{"compound": "Y4Bi2Se9", "space_group": "P-1", "method": "rev-vdW-DF2", "calculated minimum vertical band gap [eV]": 1.755}
{"compound": "CaTiN2O8", "space_group": "P-3", "method": "r2SCAN", "mean atomic volume [Å3/atom]": 10.2}
{"compound": "Sr2ZrSnO6", "space_group": "Fm-3m", "method": "HISS", "calculated minimum vertical band gap [eV]": 6.900}
{"compound": "MgCuSe2", "space_group": "P-6m2", "method": "PBEsol", "mean atomic volume [Å3/atom]": 21.7}
{"compound": "Rh5Co", "space_group": "P-3m1", "method": "BEEF-vdW", "net magnetization [Bohr magnetons per atom]": 0.33}
{"compound": "Ga2As2Se3Te3", "space_group": "P2/m", "system": "on the lattice of Ga2Sb2Se3Te3", "method": "LDA", "density of states N(E) averaged over approximately EF ± 0.2 eV [states/eV per atom]": 0.406}
{"compound": "ZrPt3S4Se4", "space_group": "P3m1", "system": "at 1 GPa", "method": "rev-vdW-DF2", "density of states N(E) averaged over approximately EF ± 0.4 eV [states/eV per atom]": 0.228}
{"compound": "PuCl3 (plutonium(III) chloride)", "space_group": "P63/m", "method": "PBEsol", "ΔEf [eV/atom]": -2.03, "experiment": "formation enthalpy = -230 kcal/mol, or -2.493 eV/atom (298 K)"}
{"compound": "C16H6Cl2N4", "space_group": "P21/c", "system": "at 6 GPa", "method": "r²SCAN+D4", "electron effective mass m* [m₀]": 1.55}
{"compound": "CrCu4", "space_group": "P-1", "method": "BEEF-vdW", "remark": "not the ground state", "density of states N(E) averaged over approximately EF ± 0.4 eV [states/eV per atom]": 0.530, "max. atomic spin moment ms [Bohr magnetons]": 3.186}
{"compound": "CaSc2FeO6", "space_group": "R-3", "method": "CHGNet 0.3.0 (machine-learned potential)", "Voigt–Reuss–Hill shear modulus [GPa]": 43.52, "E_VRH [GPa]": 112.1, "single-crystal elastic constant C11 [GPa]": 201.7, "single-crystal elastic constant C12 [GPa]": 74.48, "single-crystal elastic constant C13 [GPa]": 35.89, "single-crystal elastic constant C33 [GPa]": 127.8}
{"compound": "Rh3Zn", "space_group": "Imm2", "system": "+1.5% biaxial strain in the (100) plane", "method": "PET-MAD-S 1.6 (machine-learned potential)", "mean atomic volume [Å3/atom]": 13.9}